First-principles data

| Compound | Symmetry | expt. | Functional | Result |
|---|---|---|---|---|
| Zr6Pd16Zn7 | Fm-3m | - | r2SCAN meta-GGA | density 9.67 g/cm³; energy above competing phases 60 meV/atom; cohesive energy 4.45 eV/atom; states at Fermi level 0.67 per eV per atom |
| InTi4N3 | P63/mmc | - | r2SCAN meta-GGA | density 6.12 g/cm³; energy above competing phases -14 meV/atom; cohesive energy 6.02 eV/atom; states at Fermi level 0.23 per eV per atom |
| Li2SrOsSi | P4/nmm | - | r2SCAN meta-GGA | density 4.68 g/cm³; energy above competing phases 46 meV/atom; cohesive energy 3.80 eV/atom; states at Fermi level 0.59 per eV per atom |
| V2Mn3Co | P4/mmm | - | r2SCAN meta-GGA | density 7.13 g/cm³; energy above competing phases 29 meV/atom; cohesive energy 4.15 eV/atom; states at Fermi level 0.45 per eV per atom |
| indium phosphide | P42/mnm | InP (F-43m): density = 4.787 g/cm³ (300 K) | GGA-PBEsol | density 4.52 g/cm³; energy above competing phases 68 meV/atom |
| ZnMn3TeO10 | P42nm | - | r2SCAN+U | density 5.76 g/cm³ |
| Y3Sc7O14 | Cm | - | GGA-PBEsol | density 4.88 g/cm³; energy above competing phases 14 meV/atom; states at Fermi level 0.11 per eV per atom |
| GeMo2Te4Cl2 | P-3m1 | - | rev-vdW-DF2 | density 6.08 g/cm³; energy above competing phases 44 meV/atom |